Computed values

## MnP-type NiSi, at 4 GPa
MS2 results
average DOS within approximately ±0.2 eV of the Fermi level: 0.257 states/eV per atom

## Ba2ZrTiO6 (Pmm2), +1.6% uniaxial strain along [100]
PET-OMat-S (machine-learned potential) results
volume: 14.5 Å^3/atom

## In2GeSiO7 (Cm), +1.5% shear strain between [100] and [010]
HSE06@PBE results
theoretical band gap: 4.24 eV

## cesium potassium chloride (CsKCl2) (R-3m), at 2 GPa
HSE06@PBE results
theoretical band gap: 6.63 eV

## LaCeCu2Sn2 (P-3m1), +1.5% biaxial strain in the (11-20) plane
MACE-MPA-0 (machine-learned potential) results
volume: 24.9 Å^3/atom

## Sb (Fm-3m)
SCAN results
average DOS within approximately ±0.2 eV of the Fermi level: 0.675 states/eV per atom
average electron speed at the Fermi level: 14.26 10⁵ m/s

## SiC (P-6m2), P-6m2 symmetry prior to optimization
rev-vdW-DF2 results
lattice parameter a: 3.097 Å
lattice parameter c: 6.644 Å
density: 2.412 g/cm³
average nearest-neighbor distance ⟨dNN⟩: 1.788 Å
shortest interatomic distance involving Si: 1.788 Å
measured: SiC (phase not stated): density = 3.2 g/cm³ (fiber)

## GeSnS3Se (P3m1)
r2SCAN+D3(BJ) results
remark: doubtful: the gap is so narrow that the bands may be crossed or inverted
theoretical lowest direct bandgap: 0.861 eV

## indium gallium arsenide (InGa2As3) (I-4m2), (001) biaxial strain, ε = -0.8%
RPBE results
remark: without LO-TO splitting
highest phonon wavenumber at q = 0 (without LO–TO splitting): 245 cm⁻¹

## CuBrI (P-4m2)
PBE+D3(BJ) results
K0: 21 GPa

## intermetallic IrCoAl2 (P4/mmm)
PBE results
total magnetic moment per atom: 0.06 Bohr magnetons per atom

## ZnGeN2 (P-6m2), with the lattice vectors of ZnSiN2
optB88-vdW results
theoretical band gap: 0.00 eV
measured: unstrained ZnGeN2 (Pna21): band gap = 3.2 eV